gas-phase dissociative ionization e⁻ + SnCl3(OPh) → SnCl2(OPh) + Cl⁺ + 2 e⁻ / ωB97M-V//ωB97X-D3(BJ) (remark: not checked against measurements) / thermochemical threshold energy at 0 K: 16.30 eV
the gas-phase dissociative ionization e⁻ + Mo(C2H4)(CO)2 → Mo(C2H4)(CO)⁺ + CO + 2 e⁻ / PBE0-D3(BJ)//ωB97X-D3(BJ) (remark: not checked against measurements; a ground state's spin is unsure) / thermochemical threshold energy at 0 K: 8.82 eV
gas-phase DEA reaction AlHCl + e⁻ → AlCl + H⁻ / r2SCAN-D4//ωB97X-D3(BJ) (remark: not checked against measurements) / thermochemical threshold energy at 0 K: 1.07 eV
the gas-phase dissociative ionization e⁻ + RuS2 → RuS⁺ + S + 2 e⁻ / r2SCAN-D4//ωB97X-D3(BJ) (remark: not checked against measurements; a ground state's spin is unsure) / thermochemical threshold energy at 0 K: 12.36 eV
gas-phase dissociative electron attachment e⁻ + Fe(C2Me2)(CO)3 → Fe(CO)3⁻ + MeC≡CMe, C2Me2: 2-butyne / B2GP-PLYP-D3(BJ)//ωB97X-D3(BJ) (remark: not checked against measurements; the double hybrid and the other functionals disagree; a ground state's spin is unsure; spin-contaminated) / thermochemical threshold energy at 0 K: 1.44 eV
gas-phase dissociative electron attachment e⁻ + Hdmae → (CH3)2NCHCH2OH + H⁻, parent molecule: 2-dimethylaminoethanol / PBE0-D3(BJ)//ωB97X-D3(BJ) (remark: not checked against measurements) / thermochemical threshold energy at 0 K: 3.12 eV
gas-phase dissociative ionization e⁻ + ZrCl2(OMe) → ZrCl2 + OCH3⁺ (rearranged) + 2 e⁻ / B2GP-PLYP-D3(BJ)//ωB97X-D3(BJ) (remark: not checked against measurements) / thermochemical threshold energy at 0 K: 12.53 eV
dissociative electron ionisation of an isolated PtCl(CO)2 molecule giving neutral Pt(CO)2, Cl⁺ and 2 outgoing electrons / r2SCAN-D4//ωB97X-D3(BJ) (remark: not checked against measurements) / thermochemical threshold energy at 0 K: 15.33 eV